PBEsol ΔSCF on r2SCAN geometries predicts that interstitial Ga in InGaZnO4 [P2/m] (Ga and Zn ordered in rows, charge +3, atom: O with 1 Zn at 1.91 Å, 1 Ga at 2.00 Å and 2 In at 2.20 to 2.26 Å, 1.9 Å from the defect) (remark: such values missed their lab check; metastable, as the same atoms form a lower defect) has an O 1s core-level shift relative to the same site in the perfect crystal of 1.17 eV and an O 1s core-level binding energy shift relative to the average over O sites in the perfect crystal of 0.93 eV.
r²SCAN predicts that a Si interstitial in α-quartz SiO2 [P3221] (spin-polarized, total moment 0 μB at charge state +2 and 1 μB at charge state +1, not the lowest-energy structure but a metastable one at charge state +1) (remark: one vibration describes it poorly; such barriers missed their lab check, and real ones can be far lower) has an Eb (Marcus), electron capture, q = +2 of 0.23 eV and a Marcus activation energy for hole capture by the defect in charge state +1 of 0.91 eV.
r2SCAN on r2SCAN+rVV10 geometries predicts that an O atom (in C9H17HfN2O3; bonded to O and C; one of 2 alike) of the adsorbed product of the step O-Hf(C5H5)(NMe2)2* + O3 → O-Hf(NMe2)2(C5H5O3)* (earlier: HfCp(NMe2)3 binds at O-H and loses NMe2 as HNMe2) on hydroxylated monoclinic HfO2(-111), with 2.3 terminal OH and 2.3 bridging OH per nm² (coverage 0.76 per nm²) (remark: the product may have lower forms) has a Bader atomic charge q(O) in the electronic ground state of -0.53 e.
r2SCAN on HSE06 geometries gives a pair made of the C interstitial and a substitutional Ge atom in Si (charge -1, spin 1/2, about Cs symmetry, nucleus: Si with 4 Si at 2.36 to 2.43 Å, 5.72 Å from the atom with the most spin) a spin density integrated over the atom's Voronoi cell of 0.041 electrons.